At the ωB97X-D3(BJ) level, the transition state of the gas-phase ligand exchange MoF6 + AlH(CH3)2 → MoHF5 + Al(CH3)2F (singlet path, step 2 of 2) shows an Al-F internuclear distance for the bond formed in going from reactants to products of 1.74 Å and a Mayer bond order of the Al–F bond formed in the reaction of 0.73.
At the r²SCAN on HSE06 geometries level, a vacancy of Al next to interstitial H in α-Al2O3 (space group R-3c) (charge 0, spin 1, about C1 symmetry, nucleus: O with 3 Al at 1.87 to 1.96 Å, 2.98 Å from the atom with the most spin) (remark: the ground state is unsure; in a test radical the isotropic part was over 25% off the all-electron value) shows a ¹⁷O isotropic hyperfine coupling constant of -43.1 MHz and an electron–nuclear dipolar coupling constant T for ¹⁷O (A∥ = A<sub>iso</sub> + 2T) of -53.0 MHz.
According to B2GP-PLYP-D3(BJ)//ωB97X-D3(BJ), gas-phase HC<sub>3</sub>N fragmentation yielding C<sub>2</sub>H and CN (parent molecule: cyanoacetylene) (remark: not checked against measurements) has a bond dissociation energy at 0 K of 6.86 eV.
According to HSE06, near-interfacial V_O in an amorphous HfO<sub>2</sub>/InGa<sub>3</sub>Zn<sub>2</sub>O<sub>8</sub> bilayer, both layers amorphous (2.5 Å into the amorphous InGa3Zn2O8 from interface 1, total charge +2, reaction: H in the O vacancy + H on a nearby anion → the vacancy + H2) (remark: one path at one site in one model; not checked against measurements) has an E<sub>TS</sub> − E<sub>IS</sub> of 0.61 eV, an activation energy of the reverse reaction of 0.13 eV and an E<sub>FS</sub> − E<sub>IS</sub> of 0.48 eV.
Measurements on MoCl5 (C2/m) find a formation enthalpy of -126 kcal/mol, or -0.9106 eV/atom (298 K). At the r²SCAN+rVV10//rev-vdW-DF2 level, MoCl<sub>5</sub> (molybdenum(V) chloride) (space group No. 2) (remark: not checked against measurements; has imaginary modes; open d shells are described poorly without a U) shows a formation enthalpy of -1.10 eV per atom.
According to harmonic transition-state theory on RPBE//rev-vdW-DF2, the reaction CN* → C* + N* on Si-terminated IrSi(011) (axes b < a < c) (remark: the barrier may be too low, as DFT didn't follow the whole path) has a log10 k<sub>f</sub>(200 °C) in s⁻¹ of -19.4, a log10 k<sub>f</sub>(300 °C) in s⁻¹ of -13.7, a log10 k<sub>f</sub>(400 °C) in s⁻¹ of -9.8 and a log10 of the reverse rate constant in s⁻¹ at 300 °C, per site at unit coverages of 5.7.
At the HSE06 level, an Ag<sub>Zn</sub> center in wurtzite zinc(II) oxide (space group No. 186) (charge 0, spin 1/2, about C3v symmetry, nucleus: O with 3 Zn at 2.00 Å and 1 Ag at 2.08 Å, 2.08 Å from the atom with the most spin) shows a ¹⁷O isotropic hyperfine coupling constant of -57.6 MHz, an electron–nuclear dipolar coupling constant T for ¹⁷O (A∥ = A<sub>iso</sub> + 2T) of -51.7 MHz, a ¹⁷O quadrupolar coupling constant C<sub>Q</sub> of -5.65 MHz, a η<sub>Q</sub> of 0.00, a net spin within the atom's Voronoi cell of 0.315 electrons and a s-orbital spin population in the atom's PAW sphere of 0.009 electrons.
At the ωB97M-V//ωB97X-D3(BJ) level, the gas-phase dissociation AlF2Cl⁺ → AlFCl⁺ + F (remark: not checked against measurements) shows a dissociation energy D_0 of 2.54 eV.
At the transition-state theory with Eckart tunneling on CCSD(T)//ωB97X-D3(BJ) level, the silylation channel of the gas-phase Nb(CH<sub>3</sub>)<sub>3</sub>Cl<sub>2</sub> + SiH<sub>4</sub> reaction leading to Nb(SiH<sub>3</sub>)(CH<sub>3</sub>)<sub>3</sub>Cl + HCl (remark: not checked against measurements; its basis overbinds saddles with such heavy atoms, so the barrier is probably too low) shows a log₁₀ of the second-order rate constant (cm³ molecule⁻¹ s⁻¹) in the infinite-pressure limit at 100 °C of -37.7, a log₁₀ of the second-order rate constant (cm³ molecule⁻¹ s⁻¹) in the infinite-pressure limit at 200 °C of -32.3, a log₁₀ of the second-order rate constant (cm³ molecule⁻¹ s⁻¹) in the infinite-pressure limit at 300 °C of -28.8 and a log₁₀ of the second-order rate constant (cm³ molecule⁻¹ s⁻¹) in the infinite-pressure limit at 400 °C of -26.3.
At the rev-vdW-DF2 level, the dissociation of adsorbed Al(C<sub>2</sub>H<sub>5</sub>)<sub>3</sub>Br into adsorbed Al(C<sub>2</sub>H<sub>5</sub>)<sub>2</sub>Br and C<sub>2</sub>H<sub>5</sub> on the Al-terminated Al<sub>3</sub>Ti(110) surface (remark: this method missed its lab check; only an estimate, as no saddle converged; a reactant or product has no intact minimum) shows a reaction barrier measured from the adsorbed reactant of 0.32 eV.
According to a collision-limit estimate on PBE0-D3(BJ), the gas-phase reaction BiMe2(hmds) → BiMe2 + hmds (hmds: bis(trimethylsilyl)amido) (remark: not checked against measurements) has a log10 of the upper-bound first-order rate constant (s⁻¹) in the high-pressure limit at 200 °C of -6.0, a log10 of the upper-bound first-order rate constant (s⁻¹) in the high-pressure limit at 300 °C of -1.4 and a log10 of the upper-bound first-order rate constant (s⁻¹) in the high-pressure limit at 400 °C of 1.9.
According to HSE06, a P<sub>i</sub> center in zinc-blende gallium(III) phosphide (charge 0, spin 1/2, about Cs symmetry, nucleus: P with 4 Ga at 2.32 to 2.36 Å, 3.79 Å from the atom with the most spin, mean of 2 alike) (remark: the isotropic part lacks core polarization) has an eigenvalue of A(³¹P) closest to zero of 40.6 MHz, a ³¹P hyperfine parameter A<sub>yy</sub> (principal value of intermediate magnitude) of 40.8 MHz and a largest-magnitude principal value of the ³¹P hyperfine tensor of 57.7 MHz.
At the PBEsol ΔSCF on r²SCAN+rVV10 geometries level, a C atom (bonded to H and 2 C, and to Ti of the surface; one of 2 alike) of intact adsorbed thiophene on pristine TiN(100) (coverage 0.86 per nm²) (remark: not checked against measurements) shows a core-level C 1s binding-energy shift (relative to C bonded to H and 2 C in gaseous thiophene, after adding the adsorbate-free surface's work function) of -3.03 eV.
At the r²SCAN with HSE06 band edges level, an Ar<sub>i</sub> center in alpha-trisilicon tetranitride (remark: the carriers may be the host's own; a lower state may be missing; a charge may not be stable; such peaks were too low in GaN) shows a free-to-bound emission peak (radiative hole capture, initial q = -2) of 3.19 eV.
According to LC-ωPBE-D3(BJ)/SMD//B3LYP-D4, NH<sub>3</sub>-promoted aqueous Si–Cl hydrolysis in Si(SiH<sub>3</sub>)<sub>3</sub>–Cl (a model cluster for Si after halogen etching) (3 further explicit waters, etchant at 1 mol/L, associative path) (remark: this method missed its lab check; no saddle was found, so a constrained structure stands in for it) has a G<sub>rel</sub> of the 1st TS (forming Si–O bond, 25 °C, zero at separated reactants) of 30.4 kJ mol⁻¹.
According to one-shot HSE06 on r²SCAN+rVV10 orbitals and geometries, a free-standing (010) slab of polar orthorhombic (Pca21) Hf<sub>0.5</sub>Zr<sub>0.5</sub>O<sub>2</sub> with 6 cation layers (polar axis c, Hf and Zr in alternate planes, with 1 × (O added as a peroxide) on each face per 27 Å² cell) (remark: not checked against measurements; the k-mesh can miss a band edge) has an electron affinity (EA) from the bulk conduction band minimum, higher-vacuum-level face of 2.73 eV and a bulk-based EA of the surface with the lower E<sub>vac</sub> of 2.62 eV.
At the LAK level, Mg3Pt2Al (space group Fd-3m) (r2SCAN structure) shows a ballistic-limit conductance per cross-sectional area, current crossing the (001) plane of 0.411 ×10¹⁵ S/m², a ballistic-limit conductance per cross-sectional area, current crossing the (110) plane of 0.428 ×10¹⁵ S/m² and a ballistic-limit conductance per cross-sectional area, current crossing the (111) plane of 0.413 ×10¹⁵ S/m².
At the DD-RSH-CAM level, P on N's site in BN (space group F-43m) shows an emission linewidth at 300 K for electron capture by the +1 charge state of 0.72 eV.
According to optB88-vdW//rev-vdW-DF2, SiHCl<sub>3</sub>* ⟶ SiCl<sub>3</sub>* + H* at the Ni-terminated (100) facet of δ-phase Ni<sub>2</sub>Si (lattice constants b < a < c) (remark: not checked against measurements) has a surface reaction energy ΔE, each adsorbate in its own cell of -0.24 eV.
According to ωB97M-V//ωB97X-D3(BJ), the gas-phase proton-transfer reaction MoOCl<sub>4</sub> + HI → MoOCl<sub>3</sub>I + HCl (remark: this method missed its lab check on transition metals' reaction enthalpies) has a ΔH of reaction at 298 K of 1.8 kJ mol⁻¹, a free enthalpy of reaction Δ<sub>r</sub>G at 100 °C and 1 bar of -2.6 kJ mol⁻¹, a free enthalpy of reaction Δ<sub>r</sub>G at 200 °C and 1 bar of -3.5 kJ mol⁻¹, a free enthalpy of reaction Δ<sub>r</sub>G at 300 °C and 1 bar of -4.4 kJ mol⁻¹ and a free enthalpy of reaction Δ<sub>r</sub>G at 400 °C and 1 bar of -5.3 kJ mol⁻¹.
At the r²SCAN + SOC + Boltzmann transport with a constant mean free path level, As<sub>2</sub>BaCu<sub>4</sub> (space group No. 166) (r2SCAN structure) (remark: the same calculation in r2SCAN missed its lab check) shows an ordinary low-field Hall coefficient R<sub>H</sub> for B ∥ a at 295 K (negative for electrons) of -11.2 ×10⁻¹⁰ m³/C, an ordinary Hall resistivity per unit field ρ<sub>H</sub>/B at 295 K for weak B along c (negative for electron-like conduction) of 7.38 ×10⁻¹⁰ m³/C and a low-field ordinary Hall constant at 295 K, averaged over field directions (positive if hole-like) of -5.04 ×10⁻¹⁰ m³/C.
According to r2SCAN, PdSrTl<sub>2</sub> (space group No. 63) (r2SCAN structure, axes a < c < b) has a ballistic-limit conductance per cross-sectional area, current crossing the (001) plane of 0.460 ×10¹⁵ S/m², a ballistic-limit conductance per cross-sectional area, current crossing the (100) plane of 0.533 ×10¹⁵ S/m², a ballistic-limit conductance per cross-sectional area, current crossing the (010) plane of 0.392 ×10¹⁵ S/m², a ballistic-limit conductance per cross-sectional area, current crossing the (110) plane of 0.519 ×10¹⁵ S/m², a ballistic-limit conductance per cross-sectional area, current crossing the (101) plane of 0.511 ×10¹⁵ S/m² and a ballistic-limit conductance per cross-sectional area, current crossing the (011) plane of 0.461 ×10¹⁵ S/m².
According to r²SCAN+rVV10, the etch step (*Ge)2(*GeH)GeH + HF(g) → (*Ge)2(*GeH)GeF + H2(g) (HF replacing H) on Ge(100)-(2×1), with one H on each dimer atom (1.28 nm² cell) (remark: its k-points omit Γ, so the gap may be too wide) has a lowest unoccupied eigenvalue of the reacted slab, referenced to the vacuum level, with no gas-phase products present of -3.83 eV.
According to HSE06 on r²SCAN geometries, an O atom (bonded to 3 In and 1 Zn; 3.85 Å from the defect) at an O vacancy (charge 0; the missing O was bonded to 2 In, 1 Ga and 1 Zn; nearest metals Ga at 1.6 Å, Zn at 1.7 Å, In at 2.5 Å, In at 3.2 Å and Ga at 3.8 Å) in low-density amorphous InGaZnO<sub>4</sub> (5.24 g/cm³) (remark: such values missed their lab check; a learned potential made the glass) has an oxygen-17 quadrupolar coupling C_Q of 2.49 MHz.